With PET-MAD-S 1.6 (machine-learned potential), we obtain for the Cd_V defect in CV₂ [P-3m1, trigonal] (on 1 of 18 sublattice sites) a substitution energy of 3.80 eV.
With MACE-MPA-0 (machine-learned potential), we obtain for the Zn_Mg defect in MgPd₄In₃ [I4/mmm, tetragonal] (on 1 of 4 sublattice sites) a substitution energy of 0.69 eV.
Calculations on the Ni_Li defect in antifluorite lithium oxide (on 1 of 32 sublattice sites) with r2SCAN+rVV10 (remark: doubtful: the run may have ended in a false, metastable or unconverged electronic or spin state) yield a substitution energy of 4.37 eV.
With PET-OMat-S (machine-learned potential), we obtain for the Pd_Ta defect in tantalum [Im-3m, cubic] (on 1 of 32 sublattice sites) a substitution energy of -0.74 eV.
With GGA-PBEsol, we obtain for a vanadium atom occupying a Ti lattice site in Zr₃Ti₃NiSb₂ [P31m, trigonal] (on 1 of 9 sublattice sites) a substitution energy of 0.66 eV.
Calculations on Si substituting for Ge (4-fold site) in La2Zn4SnGe3 [C222] (1 in 9) with optB88-vdW (remark: doubtful: it includes the strain energy of another functional's geometry) yield a substitution energy of 0.37 eV.
Calculations on a vanadium atom occupying a Hf lattice site (site 1 of 2) in Hf₃SnS₈ [P2/m, monoclinic] (on 1 of 6 sublattice sites) with rVV10 yield a substitution energy of 2.60 eV.
With r2SCAN meta-GGA, we obtain for Re substituting for Cd in chalcopyrite CdGeP2 [I-42d] (1 in 10) a substitution energy of 1.89 eV.
Calculations on the N_S defect (site 4 of 4) in Ta₂CuS₄ [P3m1, trigonal] (on 1 of 16 sublattice sites) with r2SCAN+D3(BJ) yield a substitution energy of 1.48 eV.
With PET-OMat-S (machine-learned potential), we obtain for the As_Te defect (site 5 of 5) in ordered Hf₀.₂Ti₀.₈Te₂ [P-3m1, trigonal] (on 1 of 30 sublattice sites) (remark: doubtful: it includes the strain energy of another functional's geometry) a substitution energy of 0.75 eV.
With r2SCAN meta-GGA, we obtain for the Sn_Ge defect in MgAu₆Ge [P4/mmm, tetragonal] (on 1 of 4 sublattice sites) a substitution energy of -0.60 eV.
With GGA-PBEsol, we obtain for the Zn_Ga defect in Zr₂GaSb₃ [P-4m2, tetragonal] (on 1 of 4 sublattice sites) a substitution energy of 0.39 eV.
Calculations on the Lu_Ba defect in scheelite-type barium tungstate (on 1 of 4 sublattice sites) with GGA-PBEsol yield a substitution energy of 1.68 eV.
Calculations on the Pb_Al defect in Ta₂NiAl₃ [R-3m, rhombohedral] (on 1 of 12 sublattice sites) with PET-OMAD-S (machine-learned potential) yield a substitution energy of 2.96 eV.
With r2SCAN+D3(BJ)-ATM, we obtain for the Hg_Tl defect (site 1 of 2) in RbTlBr₃ [R-3, rhombohedral] (on 1 of 6 sublattice sites) (remark: doubtful) a substitution energy of 1.01 eV.
With PET-MAD-S 1.6 (machine-learned potential), we obtain for the In_Si defect in hexagonal pentatitanium trisilicide (on 1 of 12 sublattice sites) a substitution energy of 2.18 eV.